Compound & Case & Theory & Remark & IS energy vs. isolated neutral passivated site + H$_{2}$(g) [eV] & Saddle-point energy measured from the neutral passivated site and a gas-phase H$_{2}$ molecule at infinite separation [eV] & Final-state energy relative to the isolated neutral passivated site and gas-phase H$_{2}$ [eV] \\
\hline
near-interface Si dangling bond with three C neighbours at nitrided SiO$_{2}$ on the (0001) and (000-1) faces of 4H-SiC & 0.7 Å into the 4H-SiC from interface 1, the Si face, (0001), of 4H-SiC against nitrided SiO2, total charge 0, reaction: Si-H + H′2 → Si-H′ + HH′ & HSE06 & one path at one site in one model; this method missed its lab check & 0.38 & 2.79 & 0.38 \\